Within DFT-PBEsol, trigonal Al₃BP₃Sb [P3m1] (at a pressure of 2 GPa) is found to have a unit-cell parameter a of 3.742 Å, a c of 12.83 Å, a mass density of 3.271 g cm⁻³, an average distance from each atom to its closest neighbor of 2.291 Å, a shortest P nearest-neighbour distance of 2.222 Å and a maximum first-shell P–neighbour separation r_max of 2.364 Å. Within DFT-r2SCAN, orthorhombic Ca₃MgO₄ [Cmmm] (under uniaxial strain of -0.8% in the [001] direction) is found to have a unit-cell parameter a of 6.612 Å, a lattice parameter b of 9.350 Å, a c of 3.275 Å, a mass density of 3.420 g cm⁻³, an average distance from each atom to its closest neighbor of 2.297 Å and a shortest Ca nearest-neighbour distance of 2.328 Å. Within DFT-r2SCAN, CaIn2P2 [R-3m] is found to have a unit-cell parameter a of 4.053 Å, a c of 26.22 Å, a mass density of 4.429 g cm⁻³ and an average distance from each atom to its closest neighbor of 2.686 Å. Within DFT-r2SCAN, cubic AlO₆Sr₂Ti [Fm3̄m] is found to have a unit-cell parameter a of 7.703 Å, a mass density of 5.030 g cm⁻³ and an average distance from each atom to its closest neighbor of 2.070 Å. tetragonal Co₂In₃Ni [P4/mmm] was studied in DFT-r2SCAN, where its unit-cell parameter a equals 3.126 Å, its c equals 9.278 Å, its mass density equals 9.545 g cm⁻³, its average distance from each atom to its closest neighbor equals 2.692 Å and its mean bond length at the In site for 8-fold coordination equals 2.697 Å. monoclinic Mg₂SeTe₃Zn₂ [Cm] was studied in DFT-r2SCAN, where its unit-cell parameter a equals 14.52 Å, its lattice parameter b equals 4.345 Å, its c equals 7.565 Å, its mass density equals 4.534 g cm⁻³, its average distance from each atom to its closest neighbor equals 2.602 Å and its β (conventional cell) equals 100.2 deg. Within DFT-r2SCAN, orthorhombic NZnZr₂ [Cmcm] is found to have a unit-cell parameter a of 3.285 Å, a lattice parameter b of 17.11 Å, a c of 4.441 Å, a mass density of 6.965 g cm⁻³ and an average distance from each atom to its closest neighbor of 2.331 Å. Within DFT-r2SCAN, orthorhombic Al₃AsGa₂P₄ [Imm2] is found to have a unit-cell parameter a of 3.896 Å, a lattice parameter b of 3.896 Å, a c of 27.52 Å, a mass density of 3.333 g cm⁻³, an average distance from each atom to its closest neighbor of 2.379 Å and a shortest As nearest-neighbour distance of 2.431 Å.